When interstitial tin diffusion in Si (diamond-cubic, q=0) is calculated with HSE06 (remark: In r2SCAN a form with the displaced host atom further from the guest, or the host further rearranged, lies up to 0.1 eV below the lowest compact form), the 3D migration barrier is 0.61 eV.
When Zn migration by the vacancy mechanism in Zn8Se7S (F-43m) (charge: 2, path: the easiest) is calculated with HSE06 on a learned potential's paths, the diffusion barrier is 1.15 eV.